{"compound": "first transition state in the aqueous oxidation of the In-As bond of In(OH)2(H2O)-AsH2 (a cluster model of InAs) by HO2⁻", "system": "3 further explicit waters, etchant at 1 mol/L, multistep oxidation; at this point: As-O forms and O-O breaks", "method": "B3LYP-D4/C-PCM", "length of the In–As bond to the leaving group [Å]": 2.615, "magnitude of the imaginary vibrational frequency [cm⁻¹]": 535}
{"compound": "first transition state in the aqueous cleavage of the Ge-F bond of Ge(OH)3-F by water", "system": "3 further explicit waters, in pure water, associative path; at this point: Ge-O forms", "method": "ωB97M-V/SMD//B3LYP-D4", "Wiberg bond index of the Ge–F bond to the leaving group": 0.60, "central Ge atomic charge (IAO) [e]": 1.82, "IAO-derived partial atomic charge on the F being displaced [e]": -0.59, "Ge-O Wiberg bond order (forming bond)": 0.08}
{"compound": "β-Ga2O3(001) slab in vacuum (6 cation layers, bulk space group C2/m)", "system": "2×1 slab supercell, top and bottom each binding 5 H2O per 37 Å² cell, (hkl) in the 12.2 × 3.0 × 5.8 Å setting", "method": "one-shot HSE06 on r2SCAN+rVV10 orbitals and geometries", "remark": "not checked against measurements; some molecules are loosely bound and turn easily; sensitive to the arrangement of H; the k-mesh can miss a band edge", "ionisation energy I (mean of top and bottom faces) [eV]": 9.10, "mean electron affinity of the two faces [eV]": 4.67, "computed electronic band gap (counting any surface states) [eV]": 4.43}
{"compound": "surface-fluorinated (-111)-oriented monoclinic HfO2 (fluorine areal density 18.3 nm⁻²)", "system": "C atom (bonded to H, N and C; one of 2 alike) of intact adsorbed pyridine, adsorption density 0.76 nm⁻²", "method": "r2SCAN+rVV10", "remark": "the surface is metastable, as it has a lower form; a bond of the surface opens", "carbon–hydrogen bond length [Å]": 1.08, "carbon–nitrogen bond length [Å]": 1.34, "carbon–carbon bond length [Å]": 1.38, "Δz above the uppermost heavy atom of the adsorbate-free surface [Å]": 0.9}
{"compound": "Mo-substitutional Nb in freestanding ML 2H-MoSe2", "method": "rev-vdW-DF2", "remark": "not checked against measurements", "formation energy in the neutral charge state with bulk bcc Nb and bcc Mo as references [eV]": -0.37}
{"compound": "F on Se's site beside a vacancy of Se in the same plane in free-standing monolayer 2H-WSe2", "method": "HSE06", "remark": "such values missed their lab check", "E(2−/−) - E_VBM [eV]": 2.50, "E_CBM - E(2−/−) [eV]": -0.43, "ε(-1/-2) vs. vacuum [eV]": -2.97}
{"compound": "wurtzite AlN", "space_group": "P6_3mc", "system": "Fe on the Al site, μi = μi(pure element) for every species", "method": "rev-vdW-DF2 with HSE06 band edges", "remark": "not checked against measurements", "defect formation energy at mid-gap [eV]": 4.00, "defect charge state q (EF at midgap) [e]": 0.00}
{"compound": "amorphous SiO2 with 4.1 OH per nm²", "system": "reaction O-H* + HfI4 → O-HfI3* + HI at a full inhibitor layer of bis(dimethylamino)dimethylsilane (bound by SiMe2(NMe2)2 + H* → SiC4H12N* + C2H7N; 2.1 per nm²), 1.45 nm² cell, gas at 10 Pa", "method": "transition-state theory on rev-vdW-DF2//r2SCAN+rVV10", "remark": "not checked against measurements; one patch of a glass that a learned potential made; the slab has a lower form; with estimated vibrations", "log10 of net reaction events per site per second at 150 °C, disregarding competing reactions": -3.9, "log10 of net reaction events per site per second at 250 °C, disregarding competing reactions": -3.5, "log10 of net reaction events per site per second at 350 °C, disregarding competing reactions": -3.2}
{"compound": "bare W(110)", "system": "reaction [C6H13S]* + HfCl4 → Cl* + [C6H13S]HfCl3 at a full inhibitor layer of hexanethiol (bound by HexSH → C6H13S* + ½ H2; 6.1 per nm²), 1.48 nm² cell, gas at 10 Pa", "method": "transition-state theory on optB88-vdW//r2SCAN+rVV10", "remark": "not checked against measurements; a higher saddle may lie on the way; an unconfirmed saddle; with estimated vibrations", "log10 of net reaction events per site per second at 150 °C, disregarding competing reactions": -30.5, "log10 of net reaction events per site per second at 250 °C, disregarding competing reactions": -24.9, "log10 of net reaction events per site per second at 350 °C, disregarding competing reactions": -21.0}
{"compound": "diamond cubic Si", "space_group": "Fd-3m", "system": "Ag on Si's site, net spin 1 μB at charge 0 and 2 μB at charge -1", "method": "DD-r2SCAN", "remark": "the spin is unsure; such barriers missed their lab check, and real ones can be far lower", "Marcus barrier for electron capture in charge state 0 [eV]": 0.38}
{"compound": "vacuum-separated ZrO2 (101) slab containing 12 cation planes and constructed from the nonpolar orthorhombic structure (space group Pbcn)", "system": "bare slab, Miller indices for a 5.0 × 5.6 × 5.2 Å cell", "method": "PBEsol on r2SCAN+rVV10 geometries", "remark": "not checked against measurements", "relative energy of the parent bulk polymorph, referenced to bulk monoclinic P21/c [meV per cation]": 159.5}
{"compound": "the reaction CH3CH(O)CH2N(CH2)CH2* → CH3CH(O)CH2NCH2* + CH2* on Ni-terminated δ-Ni2Si(100) (axes b < a < c)", "method": "r2SCAN+rVV10//rev-vdW-DF2", "remark": "the same calculation in rev-vdW-DF2 missed its lab check", "forward barrier Ea,fwd, referenced to the adsorbed reactant [eV]": 1.31}
{"compound": "amorphous InGaZnO4 of low density (4.75 g/cm³)", "system": "O atom (neighbours Ga at 1.86 Å (which has 4 O), In at 2.15 Å (5 O), In at 2.30 Å (5 O), In at 2.30 Å (4 O); 3.57 Å from the defect) at an O vacancy holding one H (charge 0; as H on metal; the missing O was bonded to 1 In, 1 Ga and 1 Zn; nearest metals Zn at 1.7 Å, Ga at 1.9 Å, In at 2.8 Å, Ga at 3.2 Å and Zn at 3.7 Å)", "method": "HSE06 on r2SCAN geometries", "remark": "a learned potential made the glass; it may ionize in a larger cell; this form is never the stable one in HSE06", "s-orbital spin population in the atom's PAW sphere [electrons]": 0.009, "atomic p spin population (PAW sphere) [electrons]": 0.036}
{"compound": "CoSi", "space_group": "P2_13", "system": "freestanding 1.31 nm thick membrane with (100) surface orientation, made, at 300 K, transport along the better-conducting in-plane <100> axis, 24 atomic layers thick, two Co/Si surfaces each cut 0.87 Å above the adjacent Co/Si layer", "method": "PBEsol on rescaled r2SCAN geometries", "remark": "not checked against measurements; functionals differ widely on its moments", "Sharvin conductance per width GSh/W at a Fermi-level offset of -0.2 eV [G₀/nm]": 4.85, "Sharvin conductance per width GSh/W at a Fermi-level offset of -0.1 eV [G₀/nm]": 4.35, "Sharvin conductance per width GSh/W at a Fermi-level offset of +0.1 eV [G₀/nm]": 4.96, "Sharvin conductance per width GSh/W at a Fermi-level offset of +0.2 eV [G₀/nm]": 4.26}
{"compound": "pristine (100) surface of TiN", "system": "reaction [C4H9S]* + WF6 → F* + [C4H9S]WF5 at a full inhibitor layer of butanethiol (bound by BuSH → C4H9S* + ½ H2; 5.6 per nm²), less one molecule per cell,, in-plane cell area 1.78 nm²", "method": "r2SCAN+rVV10", "remark": "an unconfirmed saddle; the reference layer relaxed to a lower form", "atoms-in-molecules (AIM) charge of the reacting Ti atom at the transition state [e]": 1.96, "atoms-in-molecules (AIM) charge of the reacting S atom at the transition state [e]": -0.53, "atoms-in-molecules (AIM) charge of the reacting W atom at the transition state [e]": 2.89, "atoms-in-molecules (AIM) charge of the reacting F atom at the transition state [e]": -0.75}
{"compound": "one Mo atom on free-standing monolayer 1H-MoS2 with a vacancy of one Mo and all its six S neighbours", "method": "rev-vdW-DF2 on r2SCAN+rVV10 geometries", "remark": "the same calculation in r2SCAN+rVV10 missed its lab check; the empty opening is metastable", "binding energy at the most stable site, relative to the free atom (positive = bound) [eV]": 7.51, "transition-state energy for penetration relative to the free atom [eV]": -6.81, "energy at the global minimum site vs. adatom on the pristine sheet [eV]": -5.80, "transition-state energy for passing through the sheet, relative to an adatom on the pristine sheet [eV]": -5.10}